Simulation summary

Calculations on As in dilute solid solution in GaV4C3 in P6_3/mmc with r²SCAN yield an E_sol(As_C) of 3.42 eV, an enthalpy of solution of As substituting for C at the solubility limit of 4.32 eV and a volume change per As atom substituting for C of 13.2 Å^3. Calculations on UFeSr2O6 in P2_1/c with r2SCAN+U yield a mean atomic volume of 14.0 Å3/atom.